Crystal  Case  Theory  Remark  Reaction threshold energy from thermochemistry at 0 K [eV]
gas-phase ion-pair formation e⁻ + Ti(iPr)Cl3 → TiCl3⁻ + iPr⁺ + e⁻  -  B2GP-PLYP-D3(BJ)//ωB97X-D3(BJ)  not checked against measurements  7.52
electron-attachment-induced cleavage of vapor-phase HfBr2 into neutral HfBr and the atomic bromine anion  -  B2GP-PLYP-D3(BJ)//ωB97X-D3(BJ)  not checked against measurements; spin-contaminated  1.41
the gas-phase dissociative ionization e⁻ + CuCp(N2) → Cu(N2)⁺ + Cp + 2 e⁻  -  PBE0-D3(BJ)//ωB97X-D3(BJ)  not checked against measurements  10.19
gas-phase dissociative electron attachment e⁻ + Si(OMe)3(OPh) → Si(OMe)2(OPh)⁻ + OCH3  -  ωB97M-V//ωB97X-D3(BJ)  not checked against measurements  3.40
gas-phase ion-pair formation e⁻ + Sc(OMe)3 → Sc(OMe)2⁺ + OCH3⁻ + e⁻  -  r2SCAN-D4//ωB97X-D3(BJ)  not checked against measurements  8.89
electron-induced cleavage of a free ZrF4(CO) molecule into neutral ZrF4, the CO⁺ fragment ion and 2 outgoing electrons  -  B2GP-PLYP-D3(BJ)//ωB97X-D3(BJ)  not checked against measurements  14.34
gas-phase ion-pair formation e⁻ + SiH3CH2SiH2Me → SiH3CH2SiH2⁺ (rearranged) + CH3⁻ + e⁻  parent molecule: 1,3-disilabutane  CCSD(T)//ωB97X-D3(BJ)  not checked against measurements  10.38
dissociative electron capture by gaseous AlCl3(C2H4) to form the AlCl3⁻ anion and neutral C2H4  -  B2GP-PLYP-D3(BJ)//ωB97X-D3(BJ)  not checked against measurements  -0.78
gas-phase ion-pair formation e⁻ + Ti(NEt2) → Ti⁻ + NEt2⁺ (rearranged) + e⁻  -  r2SCAN-D4//ωB97X-D3(BJ)  not checked against measurements; a ground state's spin is unsure  7.91
the gas-phase dissociative electron attachment e⁻ + GeH3Me → GeH2Me⁻ + H  -  ωB97M-V//ωB97X-D3(BJ)  not checked against measurements  2.16
gas-phase dissociative electron attachment e⁻ + MoO2(OEt) → MoO2 + OEt⁻  -  B2GP-PLYP-D3(BJ)//ωB97X-D3(BJ)  not checked against measurements  2.97
gas-phase dissociative ionization e⁻ + SiH3(OEt) → SiH3⁺ + OEt + 2 e⁻  -  r2SCAN-D4//ωB97X-D3(BJ)  not checked against measurements; a structure keeps a stray imaginary mode  12.67
gas-phase dissociative electron attachment e⁻ + Ge(iPr)Cl3 → Ge(iPr)Cl2⁻ + Cl  -  r2SCAN-D4//ωB97X-D3(BJ)  not checked against measurements  1.21
e + MoOBr2 → O + MoBr2+ + 2e (dissociative ionization, gas phase)  -  ωB97M-V//ωB97X-D3(BJ)  not checked against measurements  15.04
gas-phase dissociative electron attachment e⁻ + SiMeBr2 → SiMeBr⁻ + Br  -  PBE0-D3(BJ)//ωB97X-D3(BJ)  not checked against measurements  1.77
the gas-phase dissociative electron attachment e⁻ + SiPh(OMe)3 → SiPh(OMe)2⁻ + OCH3  -  r2SCAN-D4//ωB97X-D3(BJ)  not checked against measurements  3.60
the gas-phase dissociative ionization e⁻ + GaMe2(NSi2H6) → GaMe2 + NSi2H6⁺ (rearranged) + 2 e⁻  -  PBE0-D3(BJ)//ωB97X-D3(BJ)  not checked against measurements  10.02
gas-phase ion-pair formation e⁻ + B(O)Me → BO⁻ + CH3⁺ + e⁻  -  B2GP-PLYP-D3(BJ)//ωB97X-D3(BJ)  not checked against measurements  12.17
gas-phase dissociative electron attachment e⁻ + Hf(NH2)(NMe2) → Hf(NH2) + NMe2⁻  -  CCSD(T)//ωB97X-D3(BJ)  not checked against measurements  3.53
gas-phase dissociative electron attachment e⁻ + Sb(OMe)2 → Sb(OMe)⁻ + OCH3  -  CCSD(T)//ωB97X-D3(BJ)  not checked against measurements  1.75
gas-phase dissociative electron attachment e⁻ + AsH2Ph → AsHPh⁻ + H  -  B2GP-PLYP-D3(BJ)//ωB97X-D3(BJ)  not checked against measurements  1.50
the gas-phase dissociative electron attachment e⁻ + SiOF → SiO + F⁻  -  r2SCAN-D4//ωB97X-D3(BJ)  not checked against measurements  0.61
gas-phase ion-pair formation e⁻ + SiMe3(dmp) → SiMe3⁻ + dmp⁺ (rearranged) + e⁻  dmp: 3-dimethylaminopropyl  PBE0-D3(BJ)//ωB97X-D3(BJ)  not checked against measurements  7.96
gas-phase dissociative ionization e⁻ + ZrCp(NMe2)3 → Zr(NMe2)3⁺ + Cp + 2 e⁻  -  r2SCAN-D4//ωB97X-D3(BJ)  not checked against measurements  9.02
gas-phase ion-pair formation e⁻ + WOCl4(NCMe) → WCl4(NCMe)⁺ + O⁻ + e⁻  NCMe: acetonitrile  B2GP-PLYP-D3(BJ)//ωB97X-D3(BJ)  not checked against measurements  11.95
gas-phase dissociative electron attachment e⁻ + Si(O)HMe → SiHMe⁻ + O  -  r2SCAN-D4//ωB97X-D3(BJ)  not checked against measurements  5.67
gas-phase ion-pair dissociation e⁻ + GaClBr2 → GaBr2⁺ + Cl⁻ + e⁻  -  CCSD(T)//ωB97X-D3(BJ)  not checked against measurements  8.36
gas-phase ion-pair formation e⁻ + Pd(allyl)(OH) → Pd(OH)⁻ + allyl⁺ + e⁻  -  CCSD(T)//ωB97X-D3(BJ)  not checked against measurements  9.64
electron-induced cleavage of a free CoCl(CO)2 molecule into neutral CoCl(CO), the CO⁺ fragment ion and 2 outgoing electrons  -  CCSD(T)//ωB97X-D3(BJ)  not checked against measurements  14.96
e + NiF(OH) → F + Ni(OH)+ + 2e (dissociative ionization, gas phase)  -  ωB97M-V//ωB97X-D3(BJ)  not checked against measurements  13.44
dissociative electron attachment to gas-phase GeHFCl yielding GeHCl⁻ + F  -  ωB97M-V//ωB97X-D3(BJ)  not checked against measurements  2.51
dissociative electron attachment to gas-phase SiOBr2 yielding SiOBr⁻ + Br  -  B2GP-PLYP-D3(BJ)//ωB97X-D3(BJ)  not checked against measurements  0.31